Computed values

When an epitaxial Fe film lattice-matched in plane to bare Ti-terminated TiN(111) is calculated with PBEsol (remark: the same calculation in r2SCAN+rVV10 missed its lab check on wetting; the slab's magnetism may be an artefact; a layer relaxed to another structure in this method), the layer 1 addition energy per atom, relative to the equilibrium bulk metal (negative: wets) is 0.61 eV, the energy cost per atom of growing monolayer 2 from strain-free bulk metal is 0.31 eV, the Δγ for the first monolayer, bulk-metal reference is 1.27 J/m^2 and the Eb(1 ML) = (E_slab + N E_atom − EML/slab)/N is 5.04 eV. We ran PBEsol on wz-AlN with a cation-site Dy concentration of 8.33% (stress-free, one quasi-random Al44Dy4N48 cell, uniform polarization reversal through the layered hexagonal structure) (remark: not checked against measurements) and found that its ferroelectric switching barrier is 184.4 meV per formula unit, its relative energy of the reversed state (initial state = 0, dopants not redistributed) is 0.5 meV per formula unit and its Psp (half the switching charge along c) is 126.3 μC/cm². When the surface reaction NiCl(ads) + H(ads) → Ni(ads) + HCl(ads) on Ni/Si-terminated NiSi(111) is calculated with r2SCAN+rVV10//rev-vdW-DF2 (remark: this method puts whole depositions too far uphill), the energy of reaction with all species adsorbed separately is 1.99 eV. We ran rev-vdW-DF2 on S substituting for Ti at the coincidence interface of C54 TiSi2(001) with two sheets of graphene (one solute atom per 0.59 nm², matched at 1:4 surface cells, rotated by 0.1°, graphene strained by -2.8% and -3.4%, with a the shortest axis and c the longest) (remark: not checked against measurements; an idealized interface, with no sites tried inside the graphene; the solute relaxes over 1 Å off that site) and found that its solute binding energy at the most stable site relative to a substitutional site in bulk TiSi2, negative if bound is -3.24 eV. When the etch step (*CH2)2(*O)SiF + CH3F(g) → (*CH2)(*O)SiF2 + *CH2(CH3) (CH3F breaking the Si-C back bond; CH2 in place of two of the site's O neighbours) on hydroxylated α-cristobalite SiO2(101) surface with a single-silanol density of 4.9 OH/nm² (1.63 nm² cell) is calculated with transition-state theory on RPBE//r2SCAN+rVV10 (remark: r2SCAN+rVV10 missed its lab check on barriers), the common logarithm of the reaction frequency per free site in s⁻¹ at 25 °C, gas supplied at 1 Torr is -59.6, the common logarithm of the reaction frequency per free site in s⁻¹ at 250 °C, gas supplied at 1 Torr is -33.2, the common logarithm of the reaction frequency per free site in s⁻¹ at 600 °C, gas supplied at 1 Torr is -18.9 and the log10 of the rate coefficient in s⁻¹ for crossing the activation barrier from the adsorbed state, 25 °C is -51.1. We ran ωB97M-V/SMD//B3LYP-D4 with no outer waters on the [Sn(NH3)3(H2O)2]2+ cation in aqueous media (roughly square pyramidal, singlet) and found that its ε_HOMO is -9.509 eV, its lowest unoccupied molecular orbital (LUMO) energy (state may be diffuse) is 0.595 eV, its continuum solvation energy is -872.1 kJ mol⁻¹ and its total dipole moment (COM origin) is 9.54 D. We ran rev-vdW-DF2//r2SCAN+rVV10 on 1-hexyne adsorbed on pristine Mo(110) (1.12 nm² cell) (remark: this method missed its lab check on desorption) and found that its adsorption energy for molecular (undissociated) adsorption, negative if favorable is -4.26 eV. We ran harmonic transition-state theory on RPBE//rev-vdW-DF2 on Al(CH3)2ClI* → Al(CH3)2I* + Cl* on the Al-terminated Al3Ta(110) surface (remark: an earlier saddle may be higher) and found that its log10 of the forward rate coefficient in s⁻¹ at 200 °C is 5.0, its log10 of the forward rate coefficient in s⁻¹ at 300 °C is 6.3, its log10 of the forward rate coefficient in s⁻¹ at 400 °C is 7.3 and its log10 kb (s⁻¹ per site, unit coverages) at 300 °C is 7.0. When Er replacing Ga (ErGa) in β-Ga2O3 (on the 4i site with 6 O neighbours at a mean 2.00 Å) is calculated with r2SCAN, the erbium Bader net charge at a total defect charge of 0 is 2.20 e. We ran r2SCAN on S substituting for Cu at the metastable form of the coincidence interface of Al-terminated θ-CuAl2(001) with Ta-terminated WC-type TaN(0001) (one solute atom per 1.08 nm², matched at 3:15 surface cells, rotated by 15°, TaN strained by 0.1% and -3.7%) (remark: not checked against measurements; an idealized interface, with no sites tried inside the TaN; the clean interface may be only metastable) and found that its solute binding energy at the most stable site relative to a substitutional site in bulk CuAl2, negative if bound is -1.71 eV. We ran scalar-relativistic ωB97M-V on an isolated neutral Fe–Tc atom pair (lowest electronic state found, head-on collision, by centre-of-mass energy) (remark: not checked against measurements) and found that its turning-point distance for a collision energy of 1 eV is 1.817 angstrom, its turning-point distance for a collision energy of 3 eV is 1.602 angstrom, its turning-point distance for a collision energy of 10 eV is 1.399 angstrom, its turning-point distance for a collision energy of 30 eV is 1.218 angstrom, its turning-point distance for a collision energy of 100 eV is 0.998 angstrom and its turning-point distance for a collision energy of 300 eV is 0.797 angstrom. We ran HSE06 on r2SCAN+rVV10 geometries on Zn-Zr co-doped wurtzite GaN with 4.17% Zn and 4.17% Zr on the cation sites (stress-free, one quasi-random Ga44Zn2Zr2N48 cell) (remark: this method missed its lab check) and found that its calculated energy band gap (counting any defect levels) is 3.12 eV.